DFT results

NaLi2AcP2 in P-3m1 by DFT-PBEsol → bulk modulus K 53 GPa
HfZrS2Te2 in P2/m, No. 10 by MACE-MPA-0+D3(BJ) (machine-learned potential) → bulk modulus K 28 GPa
Sc5SiSe2S2 in C2/m, No. 12 by PET-MAD-S 1.6 (machine-learned potential) → bulk modulus K 84 GPa
Ca3SiN3 in R-3, No. 148 by PET-OMAD-S (machine-learned potential) → bulk modulus K 97 GPa